| Compound | Case | Functional | Hf–N distance for the bond formed in the reaction, in the product [angstrom] |
|---|---|---|---|
| TiN(111), with a full layer of NH in the places of the next N | reaction N-H* + Hf(NEtMe)4 → N-Hf(NEtMe)3* + HNEtMe (first ligand exchange), 0.93 nm² cell | r²SCAN+rVV10 | 2.35 |